Calculated properties

| Crystal | Space group | System | Theory | Remark | log10 of the equilibrium concentration of dissolved H in atoms per host atom at 100 °C | log10 of the equilibrium concentration of dissolved H in atoms per host atom at 400 °C | log10 of the equilibrium concentration of dissolved H in atoms per host atom at 800 °C |
|---|---|---|---|---|---|---|---|
| hexagonal Ti | P6_3/mmc | bound vacancy–hydrogen pair, equilibrated vacancies, P_H2 = 1 bar, provided no compound phase forms | r²SCAN+rVV10 on rescaled r²SCAN geometries | not checked against measurements | -24.0 | -14.5 | -10.1 |
| cubic titanium carbide (TiC) | Fm-3m | H_i, P_H2 = 1 bar, solid solution only, compounds not considered | PBEsol on rescaled r²SCAN geometries | not checked against measurements | -15.6 | -10.0 | -7.5 |